{"compound": "α-ZrSi", "space_group": "Pnma", "system": "(100) surface, 3.5 Å film", "method": "PBEsol", "work function Φ [eV]": 3.1}
{"compound": "trigonal GeBiSb3Te7", "space_group": "P3m1", "system": "neutral vacancy on the Te sublattice (VTe) (site 2 of 7), 36-site supercell", "method": "rev-vdW-DF2", "average nearest-neighbor outward relaxation at the defect site [Å]": -0.154, "maximum host-atom displacement [Å]": 0.158}
{"compound": "cubic CsScCl3", "space_group": "Pm-3m", "method": "PET-MAD-S 1.6 (machine-learned potential)", "formation energy [eV per atom]": -2.2}
{"compound": "Bi4O4TeSe", "space_group": "Cmmm", "method": "SevenNet-0 (machine-learned potential)", "bulk modulus K [GPa]": 70}